Calculated properties

We ran r2SCAN meta-GGA on TiSn9O20 (C2/m) and found that its mean on site force constant (Ti) is 280 N/m, its mean on site force constant (Sn) is 418 N/m and its mean on site force constant (O) is 237 N/m.
When AuGaSe2 (I-42m) is calculated with r2SCAN+rVV10, the mean on site force constant (Au) is 134 N/m, the mean on site force constant (Ga) is 118 N/m and the mean on site force constant (Se) is 139 N/m.
We ran r2SCAN meta-GGA on MoFeGe (F-43m, #216) and found that its mean on site force constant (Mo) is 264 N/m, its mean on site force constant (Fe) is 272 N/m and its mean on site force constant (Ge) is 199 N/m.
When NiPdSi₂ (P2₁/m, #11) is calculated with r2SCAN meta-GGA, the mean on site force constant (Ni) is 146 N/m, the mean on site force constant (Pd) is 165 N/m and the mean on site force constant (Si) is 152 N/m.
When Fe₇Pt (Im-3m, #229) is calculated with r2SCAN meta-GGA, the mean on site force constant (Fe) is 167 N/m and the mean on site force constant (Pt) is 262 N/m.
We ran r2SCAN+rVV10 on indium monosulfide (P6₃/mmc, #194) and found that its mean on site force constant (In) is 141 N/m and its mean on site force constant (S) is 127 N/m.
When Ag₃F₈ (P2₁/c, #14) is calculated with r2SCAN meta-GGA, the mean on site force constant (Ag) is 363 N/m and the mean on site force constant (F) is 122 N/m.
We ran r2SCAN+rVV10 on Ba₂BiMnS₅ (Cmc2₁, #36) and found that its mean on site force constant (Ba) is 73 N/m, its mean on site force constant (Bi) is 100 N/m, its mean on site force constant (Mn) is 147 N/m and its mean on site force constant (S) is 79 N/m.
When ScAu₂Al (Fm-3m, #225) is calculated with r2SCAN meta-GGA, the mean on site force constant (Sc) is 127 N/m, the mean on site force constant (Au) is 50 N/m and the mean on site force constant (Al) is 65 N/m.
We ran r2SCAN meta-GGA on K₂SrP₄O₁₂ (I-4, #82) and found that its mean on site force constant (K) is 33 N/m, its mean on site force constant (Sr) is 124 N/m, its mean on site force constant (P) is 1033 N/m and its mean on site force constant (O) is 378 N/m.
We ran r2SCAN meta-GGA on Mg₂BN₂Br (C2/c, #15) and found that its mean on site force constant (Mg) is 137 N/m, its mean on site force constant (B) is 599 N/m, its mean on site force constant (N) is 413 N/m and its mean on site force constant (Br) is 56 N/m.
We ran r2SCAN meta-GGA on ScTiN2 (R-3m) and found that its mean on site force constant (Sc) is 251 N/m, its mean on site force constant (Ti) is 205 N/m and its mean on site force constant (N) is 221 N/m.
When MgBe₂P₂ (P-3m1, #164) is calculated with r2SCAN meta-GGA, the mean on site force constant (Mg) is 68 N/m, the mean on site force constant (Be) is 108 N/m and the mean on site force constant (P) is 173 N/m.
When chalcopyrite AgGaSe2 (I-42d) is calculated with r2SCAN+rVV10, the mean on site force constant (Ag) is 51 N/m, the mean on site force constant (Ga) is 154 N/m and the mean on site force constant (Se) is 136 N/m.
We ran r2SCAN meta-GGA on Bi2OS2 (Cmc21) and found that its mean on site force constant (Bi) is 117 N/m, its mean on site force constant (O) is 115 N/m and its mean on site force constant (S) is 79 N/m.
We ran r2SCAN meta-GGA on hcp aluminum and found that its mean on site force constant (Al) is 86 N/m.